We ran r2SCAN on ordered KLiCdSe1.5S0.5 (C2, monoclinic) and found that its mass per unit volume is 3.838 g/cc, its average distance from each atom to its closest neighbor is 2.776 Å, its unit-cell edge length a is 6.018 Å, its lattice parameter b is 14.00 Å, its c-axis lattice parameter is 6.019 Å and its β (conventional cell) is 90.18 degrees.

When ordered Cs0.5Rb0.5I0.75Br0.25 (Cm, monoclinic) is calculated with DD-PBE0, the computed E_gap is 6.19 eV.

When LiNiP (P4/nmm, tetragonal) (at the lattice parameters of RhNiP) is calculated with HSE06, the computed E_gap is 0.00 eV.

We ran PET-MAD-S 1.6 (machine-learned potential) on Hf5In (P4/mmm, tetragonal) and found that its lowest zone-centre optic mode frequency (negative when imaginary) is 70.13 cm^-1.

When Ca2Mg3InZn4 (C222, orthorhombic) is calculated with LDA (remark: doubtful), the E_mix (ref. CaMg2Zn2 and CaIn2Zn2, both I4/mmm) is -20.05 meV/atom.

When Sb2O3 (antimony sesquioxide) (P21/c, monoclinic) is calculated with PBEsol, the mean clamped-ion dielectric constant is 5.637 and the long-wavelength index of refraction (isotropic average) is 2.374. Experiment gives Sb2O3 (phase not stated) a refractive index of 2.19 (powder, average index).

When Na2AgPO4 (I-42m, tetragonal) is calculated with RPA@r²SCAN, the ΔE_f is -1.98 eV atom⁻¹.

We ran PBEsol on Zr3MoRh2 (P4/mmm, tetragonal) and found that its basal-plane ρλ is 10.66 10⁻¹⁶ Ω m², its ρ_0λ along c is 15.48 10⁻¹⁶ Ω m², its Poisson's ratio ν_H in the Hill approximation is 0.367, its longitudinal sound speed in the polycrystalline material is 5.169 km/s, its speed of sound (shear waves, polycrystal) is 2.372 km/s and its θ_D from elastic constants is 306.7 K.